HSE06 ΔSCF on r2SCAN geometries run on amorphous ternary oxide containing indium and zinc in a mole ratio of 5 to 1, O atom (neighbours In at 2.03 Å (which has 5 O), In at 2.07 Å (5 O), In at 2.13 Å (5 O); 3.86 Å from the defect) at an O vacancy with one H 2.3 Å away (charge -1; as H on metal; the missing O was bonded to 1 In and 2 Zn; the metals nearest to the vacant site are Zn at 1.5 Å, Zn at 1.6 Å, In at 1.8 Å, In at 3.0 Å and In at 3.7 Å) (remark: not checked against measurements; a learned potential made the glass; it may ionize in a larger cell; metals trap two of the electrons, and in HSE06 such forms are almost never as stable as charge +1; without the cell's charged background, about 0.2 eV higher per unit of positive charge) finished: O 1s chemical shift in binding energy, referenced to the average of all O sites in the defect-free film = -0.04 eV
LAK ΔSCF on r2SCAN geometries run on a-In–Ga–Zn–O with cation ratio In:Ga:Zn = 2:1:3, O atom (neighbours Zn at 1.90 Å (which has 4 O), Zn at 1.95 Å (4 O), Zn at 1.96 Å (4 O), In at 2.16 Å (6 O); 2.7 Å from the defect) at an O vacancy holding one H (charge -1; as H on metal; the missing O was bonded to 2 In, 1 Ga and 1 Zn; nearest metals In at 1.8 Å, In at 2.2 Å, Ga at 2.4 Å, Zn at 2.8 Å and Zn at 3.4 Å) (remark: not checked against measurements; a learned potential made the glass; it may ionize in a larger cell; metals trap two of the electrons, and in HSE06 such forms are almost never as stable as charge +1; includes a lasting rearrangement of the glass; without the cell's charged background, about 0.2 eV higher per unit of positive charge) finished: O 1s chemical shift in binding energy, referenced to the average of all O sites in the defect-free film = 0.10 eV
r2SCAN ΔSCF on HSE06 geometries run on o-Hf0.5Zr0.5O2(100)/a-SiO2 heterostructure, O atom (bonded to 2 Hf at 2.07 to 2.32 Å and 2 Zr at 2.10 to 2.28 Å; 2.5 Å from the defect's centre; 5.4 Å into the orthorhombic Hf0.5Zr0.5O2 from the interface) at an O vacancy (charge 0; 4.5 Å into the orthorhombic Hf0.5Zr0.5O2 from the interface) in a stack (remark: atoms' shifts narrowly missed their lab check; one small model of the interface; the alloy is an ordered stand-in) finished: O 1s BE shift with respect to the mean line of pristine o-Hf0.5Zr0.5O2 = 0.18 eV
LAK ΔSCF on r2SCAN geometries run on a-In–Ga–Zn–O with cation ratio In:Ga:Zn = 1:2:1, O atom (neighbours In at 2.14 Å (which has 5 O), In at 2.17 Å (6 O), Zn at 2.18 Å (5 O), In at 2.19 Å (6 O); 2.9 Å from the defect) at an O vacancy holding one H (charge +1; as H on metal; the missing O was bonded to 1 In and 2 Ga; nearest metals Ga at 1.7 Å, In at 2.7 Å, Ga at 2.9 Å, Ga at 3.0 Å and Zn at 3.1 Å) (remark: not checked against measurements; a learned potential made the glass; without the cell's charged background, about 0.2 eV higher per unit of positive charge) finished: O 1s chemical shift in binding energy, referenced to the average of all O sites in the defect-free film = -0.93 eV
LAK ΔSCF on r2SCAN geometries run on amorphous ternary oxide containing indium and zinc in a mole ratio of 2 to 1, O atom (neighbours Zn at 2.02 Å (which has 4 O), In at 2.17 Å (5 O), In at 2.20 Å (5 O), In at 2.43 Å (6 O)), defect-free, quenched sample 4 (remark: not checked against measurements; a learned potential made the glass) finished: O 1s chemical shift in binding energy, referenced to the average of all O sites in the defect-free film = -0.34 eV
PBEsol ΔSCF on r2SCAN+rVV10 geometries run on clean p(2×2)-reconstructed Si0.5Ge0.5(100) surface with asymmetric dimers, O atom (bonded to H and C, and to Si of the surface) of intact adsorbed iPrOH, coverage 0.82 per nm² (remark: not checked against measurements; one random arrangement of the alloy) finished: core-level O 1s binding-energy shift relative to O bonded to H and C in gaseous iPrOH = 0.65 eV
HSE06 ΔSCF on r2SCAN geometries run on a-In–Ga–Zn–O with cation ratio In:Ga:Zn = 2:1:2, O atom (of those within 4 Å) whose 1s level changes most at an O vacancy holding one H (charge -1; with two electrons trapped on metals) (remark: not checked against measurements; a learned potential made the glass; without the cell's charged background, about 0.2 eV higher per unit of positive charge; most sites may ionize in a larger cell; some sites aren't minima in HSE06; some sites include a lasting rearrangement of the glass; most sites are probably less stable than at charge +1) finished: average O 1s chemical shift from the mean oxygen binding energy in the defect-free film (25 sites) = -0.15 eV, ΔBE(O 1s) relative to the O mean in the defect-free film (min of 25 sites) = -0.93 eV, O 1s chemical shift with respect to the average O 1s binding energy in the defect-free film, highest of 25 sites = 1.11 eV, mean core-level binding-energy shift ΔE_B of O 1s (3 sites bonded to 3 In and 1 Zn, zero at the O average of the defect-free film) = 0.45 eV, mean O 1s core-level binding-energy shift over the 3 sites bonded to 1 In, 1 Ga and 1 Zn (relative to the O mean in the defect-free film) = -0.29 eV, mean core-level binding-energy shift ΔE_B of O 1s (3 sites bonded to 1 In and 2 Zn, zero at the O average of the defect-free film) = -0.55 eV
HSE06 ΔSCF run on SiO2 on strain-free, (001)-oriented Si0.75Ge0.25, O atom (bonded to 2 Si at 1.61 to 1.69 Å with an angle of 116°; 3.0 Å from the defect's centre; 0.4 Å into the amorphous SiO2 from the interface) at a Ge dangling bond (backed by two Si and one Ge) (charge -1; 1.0 Å into the Si0.75Ge0.25 from the interface) in a stack (remark: atoms' shifts narrowly missed their lab check; one small model of the interface; the alloy is an ordered stand-in) finished: O 1s core-level shift (CLS) referenced to the same atom in the defect-free cell = -0.61 eV
r2SCAN ΔSCF run on rock-salt MgO, Vac_O-Ga_Mg complex, charge +1, atom: O with 5 Mg at 2.09 to 2.12 Å and 1 Ga at 2.13 Å, 2.1 Å from the defect (remark: such values missed their lab check) finished: E_B(O 1s) − E_B(O 1s, perfect crystal) = 0.31 eV, initial-state O 1s binding-energy shift with respect to the pristine crystal = 0.74 eV, final-state term of the O 1s CLS (referenced to the defect-free bulk) = -0.43 eV
r2SCAN ΔSCF run on a-In–Ga–Zn–O with cation ratio In:Ga:Zn = 2:3:1, O atom (neighbours Ga at 1.82 Å (which has 4 O), Ga at 1.86 Å (4 O), Ga at 2.03 Å (4 O); 2.49 Å from the defect) at an O vacancy holding two H (charge 0; as two H on metals; the missing O was bonded to 1 In, 2 Ga and 1 Zn; nearest metals Ga at 2.0 Å, Ga at 2.2 Å, In at 2.3 Å, Zn at 2.8 Å and Ga at 3.4 Å) (remark: not checked against measurements; a learned potential made the glass) finished: O 1s chemical shift in binding energy, referenced to the average of all O sites in the defect-free film = 0.30 eV
r2SCAN ΔSCF on HSE06 geometries run on HfO2/SiO2/Si(110), O atom (bonded to 2 Hf at 1.89 to 2.06 Å with an angle of 132°; 3.4 Å from the defect's centre; 3.2 Å into the amorphous HfO2 from the SiO2/HfO2 interface nearest the channel's lower face) at interstitial H (charge -1; 3.7 Å into the amorphous HfO2 from the SiO2/HfO2 interface nearest the channel's lower face) in a stack (remark: atoms' shifts narrowly missed their lab check; one small model of the interface; includes a wider rearrangement of the stack) finished: O 1s core-level shift (CLS) referenced to the same atom in the defect-free cell = -0.06 eV
PBEsol ΔSCF on HSE06 geometries run on amorphous HfO2 on amorphous In3GaZn2O8, O atom (bonded to 1 H at 0.97 Å, 2 Hf at 2.16 to 2.27 Å and 1 Zn at 2.19 Å; bonded to the added H; 1.0 Å into the amorphous HfO2 from the interface) at an O vacancy with added 2 H (charge +4; 0.7 Å into the amorphous HfO2 from the interface) in a stack (remark: atoms' shifts narrowly missed their lab check; one small model of the interface; includes a wider rearrangement of the stack; the passivant doesn't stay bonded at the defect) finished: O 1s core-level shift (CLS) referenced to the same atom in the defect-free cell = 2.61 eV, initial-state term of ΔE_B(O 1s) relative to the same atom in the defect-free model = 1.86 eV, contribution of final-state screening to the oxygen 1s XPS shift compared with the same atom without the defect = 0.75 eV
PBEsol ΔSCF on HSE06 geometries run on a-ZrO2/a-SiO2 stack, O atom (bonded to 2 Si at 1.65 to 1.66 Å and 1 Zr at 2.37 Å; 3.6 Å from the defect's centre; 0.7 Å into the amorphous SiO2 from the interface) at interstitial H (charge +1; 0.9 Å into the amorphous ZrO2 from the interface) in a stack (remark: atoms' shifts narrowly missed their lab check; one small model of the interface; includes a wider rearrangement of the stack) finished: O 1s core-level shift (CLS) referenced to the same atom in the defect-free cell = 0.06 eV, initial-state term of ΔE_B(O 1s) relative to the same atom in the defect-free model = 0.06 eV, contribution of final-state screening to the oxygen 1s XPS shift compared with the same atom without the defect = 0.00 eV
HSE06 ΔSCF on r2SCAN geometries run on amorphous In-Ga-Zn oxide (In:Ga:Zn = 1:1:2), O atom (neighbours Ga at 1.87 Å (which has 3 O), Zn at 1.90 Å (4 O), In at 2.06 Å (6 O); 2.95 Å from the defect) at an O vacancy with one H 2.1 Å away (charge -1; as H on metal; the missing O was bonded to 1 Ga and 3 Zn; the metals nearest to the vacant site are Ga at 1.5 Å, Zn at 1.7 Å, Zn at 1.8 Å, Zn at 2.0 Å and Zn at 3.3 Å) (remark: not checked against measurements; a learned potential made the glass; it may ionize in a larger cell; metals trap two of the electrons, and in HSE06 such forms are almost never as stable as charge +1; without the cell's charged background, about 0.2 eV higher per unit of positive charge) finished: O 1s chemical shift in binding energy, referenced to the average of all O sites in the defect-free film = -0.78 eV
r2SCAN ΔSCF run on hafnium zirconium oxide (HfZrO4) [Pc], Ti_Hf-Al_Hf complex, polar orthorhombic phase, Hf and Zr in alternate (001) planes, charge -1, atom: O with 1 Al at 2.01 Å, 2 Zr at 2.14 to 2.30 Å and 1 Ti at 2.26 Å, 2.0 Å from the defect (remark: such values missed their lab check) finished: O 1s binding energy shift with respect to the corresponding site in the pristine bulk = -0.58 eV, O 1s XPS chemical shift vs. the mean of all oxygen sites in the defect-free crystal = -0.37 eV, initial-state contribution to the O 1s core-level shift relative to the same site in the perfect crystal = -0.43 eV, screening contribution to the O 1s binding-energy shift with respect to the corresponding site in the pristine crystal = -0.15 eV
HSE06 ΔSCF on r2SCAN+rVV10 geometries run on a-HfO2 with OH coverage of 6.7 nm⁻², O atom (in C6H17HfN2O; bonded to H and Hf; donating an H bond to O) of the adsorbed product of the step O-Hf(NEtMe)3* + H2O → O-Hf(NEtMe)2(OH)* + HNEtMe (earlier: Hf(NEtMe)4 binds at O-H and loses NEtMe as HNEtMe), coverage 0.84 per nm² (remark: not checked against measurements; one small patch, and a learned potential made the glass; the product may have lower forms) finished: O 1s CLS relative to O coordinated to 2 H in an isolated H2O molecule = -4.73 eV